* Nb on Ta's site in amorphous Ta4N5, mean over sites: r²SCAN (remark: not checked against measurements; a learned potential made the glass; sites were chosen for an easy hop of the host's atom) binding energy to a neighboring Ta vacancy (positive = attractive) -0.13 eV, vacancy exchange barrier with a neighboring Ta vacancy 0.88 eV, E_a(vacancy hop) − E_a(Ta self-hop), from barrier difference minus vacancy binding 0.10 eV
* Li_Ta substitutional defect in amorphous TaN, mean over sites: PBEsol on r2SCAN geometries (remark: not checked against measurements; a learned potential made the glass; some hops differ from the host atom's; only 2 sites gave a value; sites were chosen for an easy hop of the host's atom) binding energy to a neighboring Ta vacancy (positive = attractive) 0.07 eV, E_a(vacancy hop) − E_a(Ta self-hop), from barrier difference minus vacancy binding -1.92 eV
* Mo_Ta substitutional defect in amorphous Ta4N5, mean over sites: RPBE on r2SCAN geometries (remark: not checked against measurements; a learned potential made the glass; sites were chosen for an easy hop of the host's atom) binding energy to a neighboring Ta vacancy (positive = attractive) -0.28 eV
* Ir_Ta substitutional defect in amorphous Ta4N5, mean over sites: RPBE on r2SCAN geometries (remark: not checked against measurements; a learned potential made the glass; some hops differ from the host atom's; sites were chosen for an easy hop of the host's atom) binding energy to a neighboring Ta vacancy (positive = attractive) -0.82 eV, E_a(vacancy hop) − E_a(Ta self-hop), from barrier difference minus vacancy binding 0.64 eV
* Al_Ta substitutional defect in amorphous Ta50C25N25, mean over sites: RPBE on r2SCAN geometries (remark: not checked against measurements; a learned potential made the glass; only 2 sites gave a value; sites were chosen for an easy hop of the host's atom) binding energy to a neighboring Ta vacancy (positive = attractive) 0.30 eV
* Al_Ta substitutional defect in amorphous Ru50Ta50, mean over sites: RPBE on r2SCAN geometries (remark: not checked against measurements; a learned potential made the glass; only 1 site gave a value; sites were chosen for an easy hop of the host's atom) binding energy to a neighboring Ta vacancy (positive = attractive) 0.06 eV
* Rh_Ta substitutional defect in amorphous TaB2, mean over sites: r²SCAN (remark: not checked against measurements; a learned potential made the glass; some hops differ from the host atom's; sites were chosen for an easy hop of the host's atom) binding energy to a neighboring Ta vacancy (positive = attractive) -0.08 eV, E_a(vacancy hop) − E_a(Ta self-hop), from barrier difference minus vacancy binding -1.22 eV
* Na_Ta substitutional defect in amorphous Ru50Ta50, mean over sites: PBEsol on r2SCAN geometries (remark: not checked against measurements; a learned potential made the glass; some hops differ from the host atom's; only 1 site gave a value; sites were chosen for an easy hop of the host's atom) binding energy to a neighboring Ta vacancy (positive = attractive) 0.17 eV
* Ir_Ta substitutional defect in amorphous Ta2N, mean over sites: RPBE on r2SCAN geometries (remark: not checked against measurements; a learned potential made the glass; some hops don't start from their lowest state; some hops differ from the host atom's; only 2 sites gave a value; sites were chosen for an easy hop of the host's atom) binding energy to a neighboring Ta vacancy (positive = attractive) 0.43 eV
* Ir_Ta substitutional defect in amorphous TaN, mean over sites: PBEsol on r2SCAN geometries (remark: not checked against measurements; a learned potential made the glass; some hops don't start from their lowest state; some hops differ from the host atom's; only 2 sites gave a value; sites were chosen for an easy hop of the host's atom) binding energy to a neighboring Ta vacancy (positive = attractive) -0.41 eV, E_a(vacancy hop) − E_a(Ta self-hop), from barrier difference minus vacancy binding -0.53 eV
* Al_Ta substitutional defect in amorphous Ta4N, mean over sites: PBEsol on r2SCAN geometries (remark: not checked against measurements; a learned potential made the glass; some hops differ from the host atom's; sites were chosen for an easy hop of the host's atom) binding energy to a neighboring Ta vacancy (positive = attractive) 0.01 eV, E_a(vacancy hop) − E_a(Ta self-hop), from barrier difference minus vacancy binding -0.37 eV
* Nb_Ta substitutional defect in amorphous Ta36Si14N50, mean over sites: PBEsol on r2SCAN geometries (remark: not checked against measurements; a learned potential made the glass; only 1 site gave a value; sites were chosen for an easy hop of the host's atom) binding energy to a neighboring Ta vacancy (positive = attractive) -0.17 eV, vacancy exchange barrier with a neighboring Ta vacancy 0.73 eV, E_a(vacancy hop) − E_a(Ta self-hop), from barrier difference minus vacancy binding -0.09 eV
* Cu on Ta's site in amorphous TaC, mean over sites: RPBE on r2SCAN geometries (remark: not checked against measurements; a learned potential made the glass; some hops differ from the host atom's; only 1 site gave a value; sites were chosen for an easy hop of the host's atom) binding energy to a neighboring Ta vacancy (positive = attractive) 0.11 eV
* Mo_Ta substitutional defect in amorphous TaC, mean over sites: r²SCAN (remark: not checked against measurements; a learned potential made the glass; sites were chosen for an easy hop of the host's atom) binding energy to a neighboring Ta vacancy (positive = attractive) -0.20 eV, vacancy exchange barrier with a neighboring Ta vacancy 1.41 eV, E_a(vacancy hop) − E_a(Ta self-hop), from barrier difference minus vacancy binding 0.19 eV
* B on Ta's site in amorphous Ta4N5, mean over sites: RPBE on r2SCAN geometries (remark: not checked against measurements; a learned potential made the glass; some hops differ from the host atom's; only 2 sites gave a value; sites were chosen for an easy hop of the host's atom) binding energy to a neighboring Ta vacancy (positive = attractive) -0.13 eV, E_a(vacancy hop) − E_a(Ta self-hop), from barrier difference minus vacancy binding -0.24 eV
* Zr_Ta substitutional defect in amorphous Ta4N5, mean over sites: RPBE on r2SCAN geometries (remark: not checked against measurements; a learned potential made the glass; sites were chosen for an easy hop of the host's atom) binding energy to a neighboring Ta vacancy (positive = attractive) 0.10 eV, vacancy exchange barrier with a neighboring Ta vacancy 0.86 eV, E_a(vacancy hop) − E_a(Ta self-hop), from barrier difference minus vacancy binding -0.23 eV
* W on Ta's site in amorphous Ta75Si25, mean over sites: RPBE on r2SCAN geometries (remark: not checked against measurements; a learned potential made the glass; sites were chosen for an easy hop of the host's atom) binding energy to a neighboring Ta vacancy (positive = attractive) -0.11 eV, vacancy exchange barrier with a neighboring Ta vacancy 0.91 eV, E_a(vacancy hop) − E_a(Ta self-hop), from barrier difference minus vacancy binding 0.57 eV
* Ti_Ta substitutional defect in amorphous Ta4N, mean over sites: r²SCAN (remark: not checked against measurements; a learned potential made the glass; sites were chosen for an easy hop of the host's atom) binding energy to a neighboring Ta vacancy (positive = attractive) -0.07 eV
* Na_Ta substitutional defect in amorphous Ta50C25N25, mean over sites: r²SCAN (remark: not checked against measurements; a learned potential made the glass; only 1 site gave a value; sites were chosen for an easy hop of the host's atom) binding energy to a neighboring Ta vacancy (positive = attractive) -0.24 eV, vacancy exchange barrier with a neighboring Ta vacancy 0.48 eV, E_a(vacancy hop) − E_a(Ta self-hop), from barrier difference minus vacancy binding -1.04 eV
* Ta-site V in amorphous Ta36Si14N50, mean over sites: PBEsol on r2SCAN geometries (remark: not checked against measurements; a learned potential made the glass; only 1 site gave a value; sites were chosen for an easy hop of the host's atom) binding energy to a neighboring Ta vacancy (positive = attractive) -0.70 eV, vacancy exchange barrier with a neighboring Ta vacancy 0.95 eV, E_a(vacancy hop) − E_a(Ta self-hop), from barrier difference minus vacancy binding 0.66 eV
* Ir_Ta substitutional defect in amorphous Ta36Si14N50, mean over sites: r²SCAN (remark: not checked against measurements; a learned potential made the glass; some hops differ from the host atom's; only 1 site gave a value; sites were chosen for an easy hop of the host's atom) binding energy to a neighboring Ta vacancy (positive = attractive) 0.07 eV
* Al_Ta substitutional defect in amorphous Ir45Ta55, mean over sites: RPBE on r2SCAN geometries (remark: not checked against measurements; a learned potential made the glass; only 2 sites gave a value; sites were chosen for an easy hop of the host's atom) binding energy to a neighboring Ta vacancy (positive = attractive) -0.25 eV, vacancy exchange barrier with a neighboring Ta vacancy 0.22 eV
* Hf on Ta's site in amorphous TaN, mean over sites: RPBE on r2SCAN geometries (remark: not checked against measurements; a learned potential made the glass; some hops don't start from their lowest state; sites were chosen for an easy hop of the host's atom) binding energy to a neighboring Ta vacancy (positive = attractive) 0.26 eV, vacancy exchange barrier with a neighboring Ta vacancy 1.03 eV, E_a(vacancy hop) − E_a(Ta self-hop), from barrier difference minus vacancy binding -0.74 eV
* Au on Ta's site in amorphous Ta2N, mean over sites: PBEsol on r2SCAN geometries (remark: not checked against measurements; a learned potential made the glass; some hops differ from the host atom's; only 1 site gave a value; sites were chosen for an easy hop of the host's atom) binding energy to a neighboring Ta vacancy (positive = attractive) 0.50 eV, E_a(vacancy hop) − E_a(Ta self-hop), from barrier difference minus vacancy binding -0.78 eV